First-principles data

Within r2SCAN+rVV10, the band of the O-H stretch of OH bonded to Si (one mode per cell) at the reacting site before the step O-Hf(C5H5)(OH)2* + H2O → O-Hf(OH)3* + CpH (earlier: HfCp(NMe2)3 binds at O-H and loses NMe2 as HNMe2, then H2O replaces the grafted group's NMe2 with OH, releasing HNMe2 (twice)) on OH-terminated α-cristobalite SiO$_2$(101) with 4.9 single Si-OH groups per nm² (1.6 nm² per periodic cell) is found to have an average interatomic distance in the bonds that stretch of 0.964 Å and a longitudinal interatomic force constant (Cartesian IFC) of the bond of 49.0 eV/Å².